Calculated properties

According to at 0 K, r2SCAN+rVV10, Rb2PbO3 [Cmc21] has a max. clamped EO coefficient r$_{ij}$ of 2.71 pm/V, a largest n³r at constant strain of 17.0 pm/V and a best-direction ratio of clamped n³r to the dielectric constant along the field of 2.22 pm/V.
At the DFT (r2SCAN) level, orthorhombic niobium molybdenum boride (NbMoB$_2$) [Amm2] shows an average volume per atom of 11 Å³ per atom.
According to DFT (r2SCAN), MgSi23 [Pm-3n] has a net spin moment of 0.0 μB per atom.
According to r2SCAN+rVV10, hexagonal B$_2$Bi$_2$CaO$_7$ [P6$_3$/m] has an average volume per atom of 12 Å³ per atom.
At the DFT (r2SCAN) level, the (112) surface of orthorhombic intermetallic Tb$_2$Al [Pnma] shows a surface energy of 1.2 J/m2.
At the hybrid DFT (HSE06) level, orthorhombic GeN$_4$SnZn$_2$ [Pmn2$_1$] shows a lattice thermal conductivity along the a axis at 300 K from the Boltzmann transport equation with HSE06 of 50.05 W/m·K, a b-axis lattice thermal conductivity at 300 K (HSE06, phonon BTE) of 42.31 W/m·K, a κ$_L$,c (300 K, BTE, HSE06) of 49.33 W/m·K, a phonon mean free path at which the normalized cumulative κ$_L$ reaches 0.5 (BTE with HSE06, T = 300 K) of 401.0 nm, an average isotopically pure lattice thermal conductivity at 300 K (BTE, HSE06) of 50.90 W/m·K and a four-phonon scattering fraction for heat-carrying phonons at 300 K (BTE, HSE06) of 3.3 %.
At the Meep, on r2SCAN level, trigonal bismuth telluride (Bi$_2$Te) [P$\bar{3}$m1] (gap: HSE06, wavelength: 193, period: 100, width: 30, height: 150) shows a 193 nm extinction ratio as a wire-grid polarizer of 10.6 dB and a pass-axis transmittance of the wire grid at 193 nm of 24 %.
At the DFT (r2SCAN) level, tetragonal Ba$_3$F$_2$In$_2$O$_5$ [I4/mmm] shows a formation enthalpy of -2.8 eV atom⁻¹.
At the DFT (r2SCAN) level, the (20-23) surface of Nb2Mn3Al [P63/mmc] shows a surface energy of 2.4 J/m2.
According to DFT (r2SCAN), the (211) surface of B2 AgMg has a surface energy of 1.1 J/m2.
According to r2SCAN+rVV10, tetragonal cadmium arsenide (CdAs$_2$) [I4$_1$22] has a formation enthalpy of -0.1 eV atom⁻¹. In experiments on CdAs2 (I4122), the formation enthalpy is -17.5 kJ/mol (tetragonal, 298 K).
According to DFT (r2SCAN), orthorhombic Ba$_3$NaO$_{21}$Ta$_3$Ti$_5$ [Cmc2$_1$] has a calculated energy band gap of 2.8 eV.
At the r2SCAN, from the Fermi surface level, BaHg2Bi [Fm-3m] shows a ⟨ω$_p$⟩ of 4.68 eV.
According to r2SCAN+rVV10, monoclinic mercury titanium sulfide (HgTi$_5$S$_8$) [C2/m] has a bulk modulus K of 63 GPa.
At the hybrid DFT (HSE06) level, Cu2MgSiTe4 [I-42m, No. 121] shows a calculated min. direct gap of 1.64 eV and a calculated band gap with SOC of 1.34 eV.
According to G0W0 from r2SCAN, SrNd2Al2O7 [I4/mmm] (remark: 4f levels left out) has a calculated G0W0 direct quasiparticle gap of 6.05 eV.